formula, symmetry, case, theory, remark, result, experiment
Sn2Si5Ge, P3m1, -, GFN1-xTB (tight binding), -, G_VRH 27.74 GPa; E_Hill 73.14 GPa; C11 99.77 GPa; C12 49.20 GPa; C13 42.42 GPa; C33 140.3 GPa, -
ZrTiO4 (zirconium titanate), P2/c, "(0 0 1)-oriented surface, film 7.6 angstroms in thickness", HSE, -, CBM depth below vacuum 3.15 eV, -
iridarsenite (iridium diarsenide), P2_1/c, "(0 0 1)-oriented surface, film 11.4 angstroms in thickness", GGA-PBEsol, -, surface energy per unit area 1.37 J m⁻², -
2H-SiGe(10-10), -, H-capped slab of thickness 16.9 Å, GGA-PBE, -, CBM depth below vacuum 3.65 eV, -
CdHgZn3S5, R3m, -, r²SCAN, -, computed widest band gap in the vicinity of the Fermi level 1.167 eV; computed HOMO-LUMO gap 1.167 eV, -
ZnTe (zinc telluride), -, -, LDA, -, incompressibility 56 GPa, "bulk modulus = 51 GPa (cubic ZnS type, mean cation polyhedral modulus, equals crystal's by symmetry)"
RuCoAl2, P4/mmm, -, GGA-PBE, -, electronic density of states near the Fermi level (within about 0.2 eV) 0.539 states/eV per atom; mean Fermi velocity ⟨vF⟩ 4.095 10⁵ m/s, -
MnP-type platinum monogermanide, -, -, LDA, -, electronic density of states near the Fermi level (within about 0.2 eV) 0.253 states/eV per atom, -
GeSi5C5Sn, P3m1, "Bi_Si defect (site 1 of 5), 1/20 substitution", vdW-DF-C09, -, electronic density of states near the Fermi level (within about 0.4 eV) 0.144 states/eV per atom, -
Na2CoGaO4, C2/m, -, vdW-DF-cx, doubtful: it includes the strain energy of another functional's geometry, formation energy per atom -1.74 eV atom⁻¹, -
3C-silicon carbide, F-43m, "N_C defect, 1/16 substitution", GGA-PBEsol, -, computed widest band gap in the vicinity of the Fermi level 1.072 eV; computed HOMO-LUMO gap 0.000 eV, "undoped SiC (3C, F-43m): band gap = 2.23 eV"
MoGe, P6/mmm, "(10-10) surface, 15.6 Å film", LDA, -, electronic density of states near the Fermi level (within about 0.2 eV) 0.659 states/eV per atom, -
CuAl2-type Zr2Fe, -, -, LDA, -, electronic density of states near the Fermi level (within about 0.4 eV) 1.099 states/eV per atom, -
WMoN2, Pnnm, -, LDA, -, cell length a 4.874 Å; unit cell dimension b 5.662 Å; lattice constant c 2.811 Å; theoretical density 13.18 g/cm^3; mean nearest-neighbor separation 2.151 Å; separation of the closest pair of atoms 2.151 Å, -
Na6O2BrCl, Fm-3m, "Se_Cl defect, 1/4 substitution", GGA-PBEsol, -, total magnetization of the cell 0.998 μB; largest atomic spin magnetic moment 0.152 μB, -
In4Se3S, P3m1, "Si substituting for In (site 3 of 4), 1 in 16", PBE+D3(BJ), doubtful, substitutional energy 1.30 eV, -
MgZnGe2O6, R3, "Au_Zn defect, 1/4 substitution", PBE+D3(BJ), doubtful: it includes the strain energy of another functional's geometry, substitutional energy 5.22 eV, -
Sc2AlInN4, Cm, -, SevenNet-l3i5 (machine-learned potential), -, cell volume per atom 11.2 Å^3/atom, -
La2Ti2SiO9, C2/m, "neutral Va_Ti defect (site 1 of 2), 28-atom supercell", GGA-PBEsol, -, average outward movement of the atoms coordinating the defect site 0.193 Å; largest displacement of a host atom 0.318 Å, -
BaSr4, R-3m, -, GGA-PBEsol, -, formation energy per atom 0.01 eV atom⁻¹, -
wurtzite gallium(III) phosphide(11-20), P6_3mc, film 9.7 angstroms in thickness, PBEsol+D3(BJ), -, ionization energy 5.46 eV, GaP (F-43m): ionisation energy = 6.01 eV
SrTiO3 (strontium titanium oxide), P4/mmm, "neutral Va_O defect (site 1 of 2), biaxially strained by +1.5% in the (001) plane, cell of 30 atoms", GGA-PBEsol, -, average outward movement of the atoms coordinating the defect site 0.076 Å; largest displacement of a host atom 0.176 Å, -
Mo3S4Se2, Cm, "two-dimensional structure, 1-layer", LDA, -, computed VBM–CBM gap 1.80 eV, -
Au3CuSn4(1 0 0), C2/m, film 16.1 angstroms in thickness, r²SCAN, doubtful: it includes the strain energy of another functional's geometry, surface energy per unit area 0.91 J m⁻², -